First-principles data

| Formula | Symmetry | Case | Method | Remark | Result |
|---|---|---|---|---|---|
| Pd₅ZnP | P4/mmm, No. 123 | r2SCAN structure | LAK + Boltzmann transport with a constant relaxation time | the same calculation in r2SCAN missed its lab check on Hall coefficients for a constant mean free path | normal Hall coefficient at 295 K (low field along a, negative for n-type conduction) 1.43 ×10⁻¹⁰ m³/C; low-field ordinary R_H (295 K, H ∥ c) -1.63 ×10⁻¹⁰ m³/C; direction-averaged ordinary low-field Hall coefficient R_H at 295 K (negative for electrons) 0.412 ×10⁻¹⁰ m³/C |
| aqueous oxidation of the Si-Si bond of SiH-Si across the dimer of a nine-atom cage cut from Si(100) and capped with H (a cluster model of silicon) by H2O2 | - | 3 further explicit waters, etchant at 1 mol/L, multistep oxidation | ωB97M-V/SMD//B3LYP-D4 | this method missed its lab check | gas-phase electronic contribution to the activation free energy at 25 °C 52.3 kJ/mol; ΔΔG‡_solv (continuum model, 25 °C) 20.3 kJ/mol; zero-point energy contribution to the Gibbs free energy of activation at 25 °C -3.8 kJ/mol; ΔH_therm contribution to ΔG‡(25 °C) 1.1 kJ/mol; −TΔ‡S (25 °C) 50.3 kJ/mol |
| ion-pair production in the gas phase (e + SnHI → SnI⁺ + H⁻ + e) | - | - | B2GP-PLYP-D3(BJ)//ωB97X-D3(BJ) | not checked against measurements | E_th (thermochemical, 0 K) 8.80 eV |
| Ni2Si | Pnma | O migration by the interstitial mechanism, at the highest saddle for diffusion within the (001) plane, O next to 1 Si and 2 Ni | r2SCAN meta-GGA | - | nearest O–Si separation 1.65 Å; nearest O–Ni separation 1.86 Å; d(O–nearest ideal Si site) 1.25 Å; O jump distance 1.69 Å |
| densified form of amorphous SiO₂ | - | reaction Si-O + HF → Si-F + H-O of one molecule with one Si-O bond, at one 1.65 Å bond picked for a low transition state, with the attacked Si bonded to 4 O, and the leaving O to 2 Si at an angle of 123° to the bond, at the transition state | r2SCAN+rVV10 | the glass is a bond-switching model | q_Bader(attacked Si) 3.27 e; net Bader charge on the departing O -1.59 e; Bader charge of the fluorine from the molecule -0.81 e; transferred-H Bader charge 0.75 e |
| neutral B atom interacting with a neutral C atom in vacuum | - | lowest electronic state found, classical scattering by the repulsive part of the potential, by centre-of-mass energy | scalar-relativistic MP2 | not checked against measurements; less sure, as one determinant describes the pair poorly | diffusion cross-section Q⁽¹⁾ at E = 100 eV 1.05 Å²; diffusion cross-section Q⁽¹⁾ at E = 300 eV 0.449 Å²; diffusion cross-section Q⁽¹⁾ at E = 1000 eV 0.156 Å²; diffusion cross-section Q⁽¹⁾ at E = 3000 eV 0.0469 Å² |
| reaction cymene* → cyclo[C(CH(CH2)(CH3))CHCHC(CH3)CHCH]* + H* on Ru(10-15) | - | cymene: p-cymene | rev-vdW-DF2 | this method missed its lab check | activation energy from the adsorbed reactant 0.42 eV; transition-state energy referenced to the vapour-phase reactant -2.48 eV |
| Mn at the Σ3 [11̄0] symmetric tilt grain boundary with (111) boundary plane in bcc Mo | - | substituting for Mo, 5.82 solute atoms per nm² | r2SCAN + Landauer transport | this method missed its lab check on pure metals' clean boundaries; the functionals differ widely on the added resistance; what a magnetic solute adds depends strongly on the functional; the functionals differ on the solute's moment; may not be converged | change in specific resistance relative to the clean grain boundary 0.104 fΩ m²; RA 0.890 fΩ m²; mean electron reflectivity 51.9 %; ballistic Landauer conductance per unit area 0.5827 ×10¹⁵ S/m² |
| diamond cubic silicon | - | interstitial Zn atom (Znᵢ) | HSE06 hybrid DFT | a lower state may be missing; a less sure level; this method missed its lab check | (2+/+) CTL above the VBM 0.32 eV; (2+/+) CTL below the CBM 0.82 eV |
| N on O's site in a stack of amorphous HfO2 and amorphous SiO2 between TiN(001) electrodes with 1.7 more O per nm² | - | 2.1 Å from the electrode's outer plane at interface 2 (with the amorphous SiO2), at a site bonded to 1 Si + 1 Ti, 8.6×10¹³ per cm² | DFT (PBEsol) | one site in one model; only its sign was checked against measurements | shift of the metal/oxide barrier for electrons (positive toward higher effective work function) 0.10 eV |
| nitrogen incorporated in place of oxygen in an amorphous oxide of In, Ga and Zn in the atomic ratio 1:4:1 | - | at an O site originally bonded to Ga at 1.91 Å, Zn at 1.92 Å, In at 2.44 Å, Fermi level at the conduction band minimum, against ½N2 and ½O2 | HISS | a learned potential made the glass; not checked against measurements, and a related check on crystals missed; one site in one model | formation energy in charge state +1 5.94 eV; formation energy in charge state -1 3.06 eV |
| amorphous WO3 with 4.1 OH per nm² (a model of tungsten's native oxide) | - | (cyclopentadienyl)tris(dimethylamido)hafnium adsorbed, 1.46 nm² cell, gas at 10 Pa | transition-state theory on optB88-vdW//r2SCAN+rVV10 | not checked against measurements; one patch of a glass that a learned potential made | log10 θ_eq of the intact molecule at 250 °C, neglecting reactions -1.3 |
| bare Ru(0001) versus amorphous SiO2 with 4.1 OH per nm² | - | initial uptake of MoCl5 after the inhibitor (dimethylamino)trimethylsilane (100 Pa; a full layer wherever it stays), precursor at 10 Pa | transition-state theory on optB88-vdW//r2SCAN+rVV10 (no better than guessing on published processes) | r2SCAN+rVV10 missed its lab check on sticking probabilities; first steps on ideal surfaces, not a film's selectivity; one patch of a glass that a learned potential made; the slab has a lower form; this approach missed its lab check on selectivity; uptake on Ru(0001) may be too high | log10 of the uptake rate ratio of Ru(0001) to SiO₂ at 250 °C 13.7 |
| gas-phase dissociation HfF(NMe2)2⁺ → Hf(NMe2)2⁺ + F | - | - | ωB97M-V//ωB97X-D3(BJ) | not checked against measurements | ΔE_diss(0 K) 6.57 eV |
| isolated neutral Ti–Ti atom pair | - | lowest electronic state found, head-on collision, by centre-of-mass energy | scalar-relativistic MP2 | not checked against measurements; less sure, as one determinant describes the pair poorly; far from CCSD(T), as second order isn't enough | closest-approach distance at 1 eV 1.449 Å; closest-approach distance at 3 eV 1.404 Å |
| bare TiN(100) | - | reaction MoO2Cl2 → MoO2Cl* + Cl* at a full inhibitor layer of pivalic acid (bound by tBuCOOH → C5H9O2* + ½ H2; 3.9 per nm²), 1.78 nm² cell, gas at 10 Pa | transition-state theory on rev-vdW-DF2//r2SCAN+rVV10 | not checked against measurements; a product has no bond to the surface, and might desorb; its electronic state is in doubt; the adsorbed precursor is ionized, so this holds only at about one per cell; the product can fall back, so it assumes a further step that takes 1 s; the reference layer relaxed to a lower form; with estimated vibrations | log10(r_net / s⁻¹) per site at 250 °C, competing reactions neglected -24.5; log10(r_net / s⁻¹) per site at 400 °C, competing reactions neglected -22.2; log10(r_net / s⁻¹) per site at 550 °C, competing reactions neglected -20.7 |